Crystal, Symmetry, Functional, Remark, Alloy formation enthalpy from the P1 parent compounds Ga3Al3AsSb5 and Ga3B3AsSb5 [meV atom⁻¹]
Ga3Al2BAsSb5, Cm, RPBE, doubtful: it includes the strain energy of another functional's geometry, 14.44